Calculated properties

Task: estimate the HSE result for lithium tetrachlorogallate (LiGaCl$_{4}$) [I$\bar{4}$, No. 82] (at 0.5 GPa) (remark: doubtful: two programs disagree under PBEsol).
Answer: lattice parameter a 5.631 Å, lattice constant c 10.13 Å, ⟨d$_{NN}$⟩ 2.216 Å, shortest Ga–neighbor distance in the first coordination shell 2.186 Å, longest Ga bond length in the first coordination shell 2.186 Å and volume change -8.730 %

Q: What does GGA-PBEsol give for Ni$_{4}$Co$_{3}$W [I4/mmm, No. 139]?
A: The lattice parameter a is 3.486 Å, the lattice constant c is 14.38 Å, the density is 11.31 g/cc and the ⟨d$_{NN}$⟩ is 2.449 Å.

Task: estimate the r²SCAN result for C$_{2}$Si$_{3}$ [Imma, No. 74] (at 3 GPa).
Answer: lattice parameter a 3.157 Å, b-axis length 3.191 Å, lattice constant c 23.95 Å, density 2.980 g/cc, ⟨d$_{NN}$⟩ 1.880 Å and shortest Si–neighbor distance in the first coordination shell 1.885 Å

Q: What does r²SCAN give for Sc2TiBiO6 [R3]?
A: The lattice parameter a is 5.475 Å, the lattice constant c is 14.51 Å, the density is 5.855 g/cc and the ⟨d$_{NN}$⟩ is 2.044 Å.

Q: What does GGA-PBEsol give for PdNiCo$_{2}$ [P2$_{1}$/m, No. 11]?
A: The lattice parameter a is 4.412 Å, the b-axis length is 2.564 Å, the lattice constant c is 8.357 Å, the density is 10.12 g/cc, the ⟨d$_{NN}$⟩ is 2.465 Å and the β angle of the conventional unit cell is 100.8 degrees.

Q: What does GGA-PBEsol give for ordered Zn$_{0.4}$Cd$_{0.2}$Hg$_{0.4}$Se$_{0.4}$Te$_{0.6}$ [P1, No. 1] (ordered Cm structure with 46% unlike-atom pairs)?
A: The lattice parameter a is 4.362 Å, the b-axis length is 7.555 Å, the lattice constant c is 9.748 Å, the density is 6.715 g/cc and the ⟨d$_{NN}$⟩ is 2.595 Å.

Task: estimate the r²SCAN result for SnHfS$_{2}$Te$_{2}$ [Imma, No. 74].
Answer: lattice parameter a 7.852 Å, b-axis length 8.078 Å, lattice constant c 10.63 Å, density 6.073 g/cc, ⟨d$_{NN}$⟩ 2.667 Å and shortest Te–neighbor distance in the first coordination shell 2.907 Å

Task: estimate the r²SCAN result for BiIn$_{2}$O$_{5}$ [C2/c, No. 15].
Answer: lattice parameter a 10.99 Å, b-axis length 5.720 Å, lattice constant c 7.724 Å, density 7.583 g/cc, ⟨d$_{NN}$⟩ 2.144 Å and β angle of the conventional unit cell 110.7 degrees

Task: estimate the HSE result for LuSiO [R$\bar{3}$m, No. 166].
Answer: lattice parameter a 3.723 Å, lattice constant c 24.52 Å, density 7.415 g/cc, ⟨d$_{NN}$⟩ 2.264 Å, shortest O–neighbor distance in the first coordination shell 2.214 Å and longest O bond length in the first coordination shell 2.261 Å

Task: estimate the r²SCAN result for CoLa$_{2}$MgO$_{6}$ [R$\bar{3}$, No. 148] (+0.8% strain applied along the [0001] axis).
Answer: lattice parameter a 5.460 Å, lattice constant c 13.28 Å, density 6.643 g/cc, ⟨d$_{NN}$⟩ 2.003 Å, shortest Co–neighbor distance in the first coordination shell 1.873 Å and longest Co bond length in the first coordination shell 1.873 Å

Task: estimate the HSE06+D3 result for C$_{4}$Br$_{4}$S$_{3}$ [P$\bar{1}$, No. 2] (at 1 GPa).
Answer: lattice parameter a 7.736 Å, b-axis length 8.103 Å, lattice constant c 8.851 Å, density 3.132 g/cc, ⟨d$_{NN}$⟩ 1.705 Å and shortest S–neighbor distance in the first coordination shell 1.706 Å

Task: estimate the GGA-PBEsol result for Co$_{4}$MnTe$_{6}$ [R$\bar{3}$, No. 148] (remark: not the ground state).
Answer: lattice parameter a 6.706 Å, lattice constant c 15.73 Å, density 8.588 g/cc, ⟨d$_{NN}$⟩ 2.547 Å, shortest Te–neighbor distance in the first coordination shell 2.545 Å and longest Te bond length in the first coordination shell 2.644 Å